DFT results

## TaGeSi(0001) (P3212), 4.4 Å thick layer
PBEsol results
surface energy per unit area: 2.06 J m-2